DFT results

1. CuInO2 (P63/mmc, #194), point defect N_O, with 25% nitrogen: PBEsol (remark: doubtful) net μ_spin per cell 0.977 Bohr magnetons
2. Bi2O2Se (I4/mmm), Ti substituting for Bi, 1 in 10: PBE net μ_spin per cell 0.927 Bohr magnetons, maximum atom-resolved spin moment 0.602 Bohr magnetons
3. Ge2N4Si (Cc, #9), point defect In_Ge (site 1 of 2), 1 of 8 replaced: PBEsol net μ_spin per cell 0.999 Bohr magnetons, maximum atom-resolved spin moment 0.116 Bohr magnetons
4. GaSb3Se4Te2, point defect Sb_Te^{0} (site 2 of 2) in a sheet, calculated in a cell of 20 atoms: PBE+D3(BJ) (remark: doubtful: the moment doesn't fit the electron count, so bands are partly filled on this k-mesh) net μ_spin per cell 0.554 Bohr magnetons, maximum atom-resolved spin moment 0.085 Bohr magnetons
5. ordered Hf0.5Zr0.5S1.5Se0.5 (P3m1, #156), point defect I_S (site 1 of 3), 1 of 12 replaced: PBE (remark: doubtful) net μ_spin per cell 0.000 Bohr magnetons, maximum atom-resolved spin moment 0.000 Bohr magnetons
6. BrKO4 (I41/a, #88), point defect Ba_K, 1 of 4 replaced: PBEsol net μ_spin per cell 0.997 Bohr magnetons, maximum atom-resolved spin moment 0.308 Bohr magnetons
7. In3AlO6 (R3), neutral In vacancy (site 3 of 3), 40-atom cell: r2SCAN net μ_spin per cell 3 Bohr magnetons, maximum atom-resolved spin moment 0.336 Bohr magnetons
8. AlInMgO4 (R3m, #160), point defect Zn_Al, 1 of 4 replaced: RPBE (remark: doubtful: a missing or small moment may come from starting with too little spin, or none) net μ_spin per cell 0.000 Bohr magnetons, maximum atom-resolved spin moment 0.000 Bohr magnetons
9. MnO3Ti-II, point defect V_Ti^{0}, calculated in a cell of 40 atoms: PBE (remark: doubtful: the moment doesn't fit the electron count, so bands are partly filled on this k-mesh) net μ_spin per cell 1.835 Bohr magnetons, maximum atom-resolved spin moment 4.269 Bohr magnetons
10. ordered Cs0.5Rb0.5NiCl3 (P-6m2, #187), point defect V_Cl^{0} (site 2 of 2), calculated in a cell of 30 atoms: PBEsol net μ_spin per cell 11 Bohr magnetons, maximum atom-resolved spin moment 1.430 Bohr magnetons
11. O2Si (P212121, #19), point defect Ga_Si (site 1 of 2), 1 of 8 replaced: PBEsol net μ_spin per cell 1 Bohr magnetons, maximum atom-resolved spin moment 0.119 Bohr magnetons
12. 2H-Se2W, point defect W_Se^{0}, calculated in a cell of 24 atoms: B3LYP (remark: doubtful) net μ_spin per cell 0.500 Bohr magnetons, maximum atom-resolved spin moment 0.504 Bohr magnetons
13. YScInN3 (P3m1), Pb substituting for In, 1 in 4: WC (remark: doubtful: the moment doesn't fit the electron count, so bands are partly filled on this k-mesh) net μ_spin per cell 0.543 Bohr magnetons, maximum atom-resolved spin moment 0.108 Bohr magnetons
14. HfTi3O8 (C222), neutral O vacancy (site 2 of 3), 36-atom cell: r2SCAN net μ_spin per cell 0.000 Bohr magnetons, maximum atom-resolved spin moment 0.000 Bohr magnetons
15. ordered Sn0.2Si0.8C (R3m, #160), point defect In_Si (site 3 of 4), 1 of 16 replaced: PBEsol (remark: doubtful: the moment doesn't fit the electron count, so bands are partly filled on this k-mesh) net μ_spin per cell 0.556 Bohr magnetons, maximum atom-resolved spin moment 0.070 Bohr magnetons
16. Cd4Hg2SSe5 (P3m1), As substituting for Se (site 2 of 5), 1 in 15: PBE (remark: doubtful: the moment doesn't fit the electron count, so bands are partly filled on this k-mesh) net μ_spin per cell 0.542 Bohr magnetons, maximum atom-resolved spin moment 0.081 Bohr magnetons